r2SCAN+rVV10 on rescaled rev-vdW-DF2 geometries gives subsurface interstitial B under the Co/Si-terminated CoSi(100) surface (1.3 B atoms/nm², most stable site up to 2.15 Å deep) (remark: the same calculation in rev-vdW-DF2 missed its lab check on pure metals; the slab may have a lower magnetic state; the clean slab may be magnetic; a host atom moved far off its site; metastable, as a structure with a displaced host atom lies lower) an E_abs(B) vs. BH3(g) − 3/2 H2(g) (exothermic if < 0) of 0.68 eV.
r2SCAN+rVV10 predicts that the reaction Si-O + H2O → Si-OH + H-O of one molecule with one Si-O bond in La2Si2O7 in the amorphous state (at one 1.59 Å bond picked as typical, with the attacked Si bonded to 4 O, and the leaving O to 1 Si and 2 La at angles of 95° and 119° to the bond, at the transition state) (remark: a learned potential made the glass; other bonds change too; the attacked bond doesn't fully break) has an imag. freq. (rest of host fixed) of 786 1/cm, a Si–O distance (attacked atom to leaving atom) of 1.70 Å, an interatomic distance from the attacked Si center to the O of the reacting molecule of 1.93 Å, a distance between the attacking molecule's oxygen and the transferring hydrogen of 1.35 Å and an interatomic distance between the departing O and the migrating H of 1.12 Å.
HSE06 on r2SCAN geometries gives Ge (Fd-3m) with Pb on 3.12% of the Ge sites (1.4×10²¹ cm⁻³) (periodic array of neutral dopants, at the undoped r2SCAN lattice, no spin-orbit coupling, conduction band edge taken at L) (remark: not checked against measurements) a height of the zone-center valley above the bottom of the conduction band in the pure host of -0.047 eV, a change with doping in the energy of the zone-centre valley relative to the conduction band edge of 0.013 eV, an Ec(0.81 ΓX) − E_CBM in the undoped host of 0.323 eV and a doping-induced shift of the conduction band valley at 0.81 of the way from Γ to X relative to the band edge of -0.008 eV.
r2SCAN+rVV10 gives W/W2N(001) (single adatom, clean surface, tetragonal β-Mo2N structure type) (non-reacted adsorption configuration) (remark: this method missed its lab check; rests on an intact structure that is metastable against reacting with the surface; the slab's magnetism may be an artefact; the surface is metastable, as it has a lower form) an E_bind vs. free atom (> 0 if bound) of 5.80 eV.
PBE0-D3(BJ) predicts that the gas-phase reaction Mg(NiPr2)2 → MgH(NiPr2) + iPrN=CMe2 (remark: not checked against measurements) has an enthalpy of reaction at 298 K of 137.3 kJ/mol and a reaction entropy at a temperature of 298 K and a pressure of 1 bar of 197 J/(mol K).
r2SCAN+rVV10 gives an O vacancy near the interface of amorphous SiO2 on amorphous InGaZnO4 (1.3 Å into the amorphous InGaZnO4 from interface 1, total charge 0, reaction: the O vacancy + H2 → 2 H on its cations) (remark: one path at one site in one model; not checked against measurements) a ΔEIS vs. neutral site + H2(g) of 0.78 eV, an energy of the transition state with respect to the neutral site plus free H2 of 1.41 eV and an energy change from the isolated neutral site and gaseous H2 to the final state of 0.57 eV.
rev-vdW-DF2 gives a bilayer of α-In2Se3 (fourfold side down) on α-In2Se3 (fourfold side up) sliding from AcBbA BcCaB to AcBbA CaAbC stacking (under a vertical pressure of 0.5 GPa, sites lettered from the bottom, anions in capitals) (remark: not checked against measurements; a layer's own planes slip at some shifts, so it may keep its form only by symmetry; sensitive to the choice of valence shells) a critical shear stress for interlayer sliding of 405 MPa.
r2SCAN + T-matrix and Boltzmann transport gives Sn on Zr's site in monoclinic ZrO2 (P21/c) (neutral, 1e20 defects/cm³, 300 K, relaxation-time approximation) (remark: this method missed its lab check; the host's anharmonic force constants fit less well than usual) a cut-off frequency below which phonon modes account for 50% of the lattice heat conduction of 2.9 THz and a phonon mean free path at 50% cumulative thermal conductivity of 22 nm.